Calculated properties

GGA-PBEsol gives CuPtIr in P4/nmm a formation energy per atom of 0.0 eV per atom.
MACE-MPA-0 (machine-learned potential) predicts that AuAgBa$_2$O$_4$ in C2/m has a Debye temperature from elastic constants of 234.7 K.
HSE gives ZnFeTi$_4$ in P4/mmm an electronic DOS in a window of about ±0.4 eV centered on the Fermi energy of 0.492 states/eV per atom.
GGA-PBEsol predicts that Al$_2$Si$_2$O$_7$ in C2/m has a volume per atom of 10 Å^3/atom.